First-principles data

[PW91] lithium tantalate (Cmcm), (010) surface, 3.8 Å thick film: calculated energy gap = 0.00 eV [experiment: bulk LiTaO3 (R3c): band gap 4.7 eV]
[PBE0@PBE] ordered In0.5Al0.25Ga0.25Se0.5Te0.5, atomically thin sheet: calculated energy gap = 1.76 eV